Calculated properties

HfVSn2O8 (space group #71) by DFT-HSE06 -> G_VRH 107.0 GPa, Young's modulus (Voigt–Reuss–Hill average) 277.1 GPa, highest spin moment of any atom 0.883 Bohr magnetons, formation energy referenced to the Cmmm phases of VSnO4 and HfSnO4 25.41 meV per atom, Hill-averaged Poisson ratio 0.295, v_L (polycrystal) 7.202 km s⁻¹
YInSe3 (space group #156), substitutional antimony impurity at the selenium site (SbSe) (next to 1 In), 1 of 27 replaced by PBEsol0 -> total magnetic moment per cell 1 Bohr magnetons, highest spin moment of any atom 0.450 Bohr magnetons
CoPdNi2 (space group #187), substitutional copper impurity at the palladium site (CuPd), 1 of 9 replaced by MACE-MPA-0 (machine-learned potential) -> ΔE_sub -0.24 eV
BaSr4InAl5 (space group #187) by DFT-PBEsol -> DOS near E_F (about ±0.4 eV) 0.599 states/eV per atom
Mg2MnAu9 (space group #123) by DFT-HSE06 -> DOS near E_F (about ±0.4 eV) 0.237 states/eV per atom, spin polarization near E_F -8.73 %, highest spin moment of any atom 4.584 Bohr magnetons
Ca4Nb4Sn3Ge (space group Amm2) by PET-MAD-S 1.6 (machine-learned potential) -> G_VRH 37.39 GPa, Young's modulus (Voigt–Reuss–Hill average) 94.24 GPa, maximum zone-centre vibrational frequency of the computational cell 234.5 1/cm, formation energy referenced to the I4/mmm phases of CaNbGe and CaNbSn 11.45 meV per atom, Hill-averaged Poisson ratio 0.260, v_L (polycrystal) 4.593 km s⁻¹
Pd3V2S8 (space group P-3m1) by HSE06+D3 -> theoretical direct gap E_g,dir 2.565 eV
ordered Rb0.8K0.2F (space group #139) by DFT-PBEsol -> elastic constant C33 61.11 GPa, elastic constant C44 10.90 GPa, Hill-averaged Poisson ratio 0.283, v_L (polycrystal) 3.662 km s⁻¹, transverse acoustic velocity v_T in polycrystalline form 2.013 km s⁻¹, θ_D^el 240.5 K
ScIn4AlN6 (space group #5), neutral missing nitrogen atom (VN) (next to 3 In and 1 Sc), 36-atom host supercell, chemical potentials taken from the elemental phases by MACE-MPA-0 (machine-learned potential) -> E_f 1.48 eV
Ti6BP2 (space group #189) by PET-OMat-S (machine-learned potential) -> elastic constant C44 115.1 GPa, Hill-averaged Poisson ratio 0.228, v_L (polycrystal) 7.806 km s⁻¹, transverse acoustic velocity v_T in polycrystalline form 4.635 km s⁻¹, θ_D^el 633.0 K
K3BiAs6Se12 (space group #147), neutral missing selenium atom (VSe) (4-fold site), periodic cell with 44 atoms by DFT-r2SCAN -> average outward displacement of the defect's nearest neighbors -0.194 Å, maximum host-atom displacement Δr_max 0.509 Å
Bi2S2Se (space group #71), (010)-oriented surface, thickness t = 13.8 Å by HISS (remark: doubtful: it includes the strain energy of another functional's geometry) -> surface energy per unit area 0.20 J m⁻²